Calculated properties

r2SCAN+rVV10 run on low-k organosilicate glass (SiCOH) with a 1:3 CH3:Si ratio (Si30C10O55H30 supercell), reaction Si-CH3 + CH3OH → Si-OCH3 + CH4 of one molecule with one Si-CH3 bond, after the molecule has cleaved one typical 1.84 Å bond between the attacked Si center with 3 O and 1 C ligands and a leaving C connected to 3 H and 1 Si at 109, 111 and 112 degrees to that bond (remark: the glass is a bond-switching model) finished: distance from the attacked Si to the molecule's O = 1.62 Å
ωB97X-D3(BJ) run on Hf(CH3O)4 + CH3SH → Hf(CH3O)3(CH3S) + CH3OH (gas-phase protonolysis) finished: Hf-S distance (new bond in the first product) = 2.44 Å, Hf-S Mayer bond order (new bond in the first product) = 1.00, Hirshfeld charge on the Hf in the first product = 0.77 e, H-O distance (new bond in the second product) = 0.96 Å, H-O Mayer bond order (new bond in the second product) = 0.98
r2SCAN+rVV10 run on CoCp2 adsorbed on amorphous Al2O3 with 7.2 F per nm², associative (non-dissociative) adsorption at 0.90 nm⁻² (remark: one small patch, and a learned potential made the glass; the surface is metastable, as it has a lower form) finished: net Bader charge on the adsorbate = 0.09 e, vacuum level shift on adsorption = -1.42 eV, magnitude of the adsorbate's Hirshfeld spin moment = 0.94 μB
LAK on r2SCAN geometries run on a-InGaZnO4 (cooling rate 270 K/ps), O atom (neighbours Ga at 1.84 Å (which has 4 O), Zn at 1.86 Å (4 O), Zn at 1.94 Å (4 O); 2.43 Å from the defect) at an O vacancy with one H 2.1 Å away (charge -1; as H on metal; the missing O was bonded to 1 Ga and 3 Zn; the metals nearest to the vacant site are Ga at 1.7 Å, Zn at 1.8 Å, Zn at 2.0 Å, Zn at 2.6 Å and Zn at 2.7 Å) (remark: such values missed their lab check; a learned potential made the glass; it may ionize in a larger cell; metals trap two of the electrons, and in HSE06 such forms are almost never as stable as charge +1; includes a lasting rearrangement of the glass) finished: quadrupole coupling C_Q of ¹⁷O = 4.76 MHz, field-gradient asymmetry η = 0.48
DD-r2SCAN run on Si, oxygen interstitial complexed with substitutional gold (O_{i}–Au_{Si}), most stable geometry for each charge state finished: relaxation volume (charge 0) = 13.4 Å³, slope of the formation energy with tensile biaxial strain in the (001) plane (charge 0, minimum over orientations) = -164 meV/%, slope of the formation energy with tensile biaxial strain in the (001) plane (charge 0, maximum over orientations) = 13 meV/%, slope of the formation energy with tensile strain under uniaxial stress along [110] (charge 0, minimum over orientations) = -143 meV/%, slope of the formation energy with tensile strain under uniaxial stress along [110] (charge 0, maximum over orientations) = 8 meV/%
PBE0-D3(BJ) run on gas-phase reaction Mn(Me-amd)2 + H2O → Mn(OH)(Me-amd) + HMe-amd, Me-amd: N,N'-dimethylacetamidinato (remark: not checked against measurements) finished: reaction entropy at 298 K and 1 bar = 48 J/(mol K)
r2SCAN on HSE06 geometries run on AlN, manganese-on-aluminum substitution (Mn_{Al}), charge +1, spin 3/2, about Cs symmetry, nucleus: Al with 4 N at 1.87 to 1.95 Å, 3.08 Å from the atom with the most spin (remark: the isotropic part lacks core polarization) finished: isotropic ²⁷Al hyperfine coupling a = 5.48 MHz, axial ²⁷Al hyperfine coupling b (A∥ = a + 2b) = 0.86 MHz
RPBE on r2SCAN+rVV10 geometries run on metal-ferroelectric-metal stack of (001)-oriented P4mm PbTiO3 and Fe(001) electrodes at zero bias, monodomain ferroelectric of 17 cation planes with TiO2 terminations, bcc iron epitaxially strained to it, atomically sharp interfaces (remark: the same calculation in r2SCAN+rVV10 missed its lab check; carriers spilled into the film in r2SCAN+rVV10, so barriers and fields reflect a pinned band edge, not the interface; electrons in the film probably pin an interface's barrier; includes any change in the interface's bonding) finished: change in the electron barrier on polarization switching (pointing away from the electrode minus toward it) = 0.47 eV
HSE run on oxygen-vacancy–nitrogen complex near the interface of an amorphous HfO2 film on amorphous InGa3Zn2O8, 1.4 Å into the a-InGa3Zn2O8 from interface 1 (remark: one site in one model; shallow levels aren't counted; the passivant doesn't stay bonded at the defect; the defect moves or rebonds away from this site; a nearby site is lower; a lower state of another sort isn't counted; includes a wider rearrangement of the stack; a more oxidized form may be more stable; its depth differs with its charge) finished: stable charge with the Fermi level at the VBM of amorphous InGa3Zn2O8 = 5 e, stable charge with the Fermi level at the CBM of amorphous InGa3Zn2O8 = -1 e
B2GP-PLYP-D3(BJ)//ωB97X-D3(BJ) run on gas-phase dissociative electron attachment e⁻ + La(NH2)(OiPr)2 → La(OiPr)2 + NH2⁻ (remark: not checked against measurements) finished: thermochemical threshold energy at 0 K = 3.13 eV
RPBE run on interstitial B at the coincidence interface of Si-terminated NiSi2(111) with O-terminated α-quartz SiO2(0001), one solute per 0.88 nm² of interface, lattice-matched at 7:4 surface cells with a 19.1° twist, mismatch strain of 2.4% and 2.4% taken up by SiO2 (remark: the same calculation in r2SCAN missed its lab check; an idealized interface, with no sites tried inside the SiO2; the partner has distorted; may depend strongly on the coverage; the conductor would break within itself first; the bare oxygen-rich face may have a lower form) finished: Rice-Wang change in the work of separation per solute atom (negative if embrittling) (solute on the NiSi2 fracture surface) = -0.59 eV
r2SCAN + T-matrix and Boltzmann transport run on monoclinic ZrO2, germanium-on-zirconium substitution (Ge_{Zr}), zero charge, [defect] = 1×10²⁰ /cm³, axes chosen with a shortest and c longest (remark: this method missed its lab check; the host's anharmonic force constants fit less well than usual) finished: lattice thermal conductivity at 300 K (along a) = 9.41 W/(m K), lattice thermal conductivity at 300 K (along b) = 10.6 W/(m K), lattice thermal conductivity at 300 K (perpendicular to a and b) = 8.34 W/(m K)